Simulation summary

tetragonal V<sub>5</sub>MnRu<sub>4</sub> (P4/mmm), (1 1 0)-oriented surface, thickness t = 8.3 Å by HSE12s (remark: doubtful: it includes the strain energy of another functional's geometry) => specific surface energy 2.79 J/m2
AcCN2F (P21/m), (010) surface, 12.3 Å film by hybrid DFT (HSE06) => specific surface energy 0.65 J/m2
trigonal Pd<sub>2</sub>AgSn<sub>2</sub> (P-3m1), (10-10)-oriented surface, thickness t = 7.8 Å by MS-B86bl (remark: doubtful: it includes the strain energy of another functional's geometry) => specific surface energy 1.15 J/m2
orthorhombic CaPtGa<sub>2</sub> (Cmcm), (0 1 0)-oriented surface, thickness t = 15.1 Å by DFT (r2SCAN) => specific surface energy 0.90 J/m2
rhombohedral Au<sub>2</sub>AgZn (R-3m), (11-20)-oriented surface, thickness t = 4.3 Å by DFT (r2SCAN) => specific surface energy 1.04 J/m2
rhombohedral MgCd<sub>4</sub>S<sub>2</sub>Te<sub>3</sub> (R3m), (11-20)-oriented surface, thickness t = 6.6 Å by BEEF-vdW (remark: doubtful: it includes the strain energy of another functional's geometry) => specific surface energy 0.29 J/m2
hexagonal Sc<sub>3</sub>Ru<sub>2</sub>NiSn<sub>3</sub> (P-62m), (10-10)-oriented surface, thickness t = 19.2 Å by DFT (r2SCAN) => specific surface energy 1.63 J/m2
La2Ni2AsP (P-6m2), (11-20) surface, 4.1 Å film by DFT (PBEsol) => specific surface energy 1.38 J/m2
cubic KNa<sub>2</sub>P (Fm-3m), (1 1 0)-oriented surface, thickness t = 12.7 Å by SCAN+rVV10 (remark: doubtful: it includes the strain energy of another functional's geometry) => specific surface energy 0.54 J/m2
rhombohedral Cu<sub>5</sub>Al<sub>2</sub> (R-3m), (0001)-oriented surface, thickness t = 14.3 Å by DFT (PBEsol) => specific surface energy 1.67 J/m2
tetragonal SrGa<sub>6</sub> (P4/nbm), (1 0 1)-oriented surface, thickness t = 9.5 Å by HISS (remark: doubtful: it includes the strain energy of another functional's geometry) => specific surface energy 0.93 J/m2
tetragonal MgRuGa (I4mm), (1 1 0)-oriented surface, thickness t = 6.7 Å by DFT (r2SCAN) => specific surface energy 1.53 J/m2
InGa2Al2N5 (I4mm), (110) surface, 8.6 Å film by HSE12 (remark: doubtful: it includes the strain energy of another functional's geometry) => specific surface energy 0.79 J/m2
Co3Zn (P4/mmm), (110) surface, 5.3 Å film by PET-OMat-S (machine-learned potential) => specific surface energy 2.08 J/m2
NpSe (Fm-3m), (110) surface, 12.1 Å film by DFT (PBEsol) => specific surface energy 1.29 J/m2
trigonal RbK5P2 (No. 156), (11-20)-oriented surface, 14.1 Å thick film by PET-OMAD-S (machine-learned potential) => specific surface energy 0.22 J/m2
rhombohedral Ca<sub>2</sub>LaBiO<sub>6</sub> (R-3), (11-20)-oriented surface, thickness t = 12.0 Å by SOGGA (remark: doubtful: it includes the strain energy of another functional's geometry) => specific surface energy 0.93 J/m2
tetragonal Hf<sub>5</sub>MnSb<sub>2</sub> (I4/mcm), (1 0 1)-oriented surface, thickness t = 7.3 Å by DFT (r2SCAN) (remark: doubtful: it includes the strain energy of another functional's geometry) => specific surface energy 1.77 J/m2
tetragonal PuIr<sub>2</sub>Si<sub>2</sub> (P4/nmm), (1 0 0)-oriented surface, thickness t = 4.1 Å by MACE-MPA-0 (machine-learned potential) (remark: not the ground state) => specific surface energy 1.52 J/m2
NbMoSi (P-62m), (10-10) surface, 11.9 Å film by PET-OMat-S (machine-learned potential) => specific surface energy 2.49 J/m2
tetragonal U<sub>2</sub>Ru<sub>2</sub>Sn (P4/mbm), (1 0 0)-oriented surface, thickness t = 7.5 Å by DFT (r2SCAN) => specific surface energy 1.68 J/m2
rhombohedral Ti<sub>2</sub>Ta<sub>2</sub>Ru<sub>3</sub>Cu (R3m), (11-20)-oriented surface, thickness t = 4.4 Å by hybrid DFT (HSE06) (remark: doubtful: it includes the strain energy of another functional's geometry) => specific surface energy 2.35 J/m2
monoclinic Ge<sub>3</sub>Se<sub>4</sub> (C2/m), (1 1 0)-oriented surface, thickness t = 14.3 Å by DFT-LDA (remark: doubtful: it includes the strain energy of another functional's geometry) => specific surface energy 0.35 J/m2
ZrRu2Si2 (I4/mmm), (100) surface, 8.1 Å film by r2SCAN+SOC => specific surface energy 2.56 J/m2